DFT results

crystal & space group & system & theory & result \\
\hline
Fe4ZrHf & P-3m1 & - & PBEsol & average volume per atom 13.7 Å³/atom \\
C49 HfGe2 & - & under uniaxial strain of +1.5% in the [100] direction & r2SCAN & DOS near EF (about ±0.2 eV) 0.274 states/eV per atom; energy difference ΔE with respect to the unstrained lattice 1.902 meV/atom; tension-positive uniaxial stress 2.411 GPa \\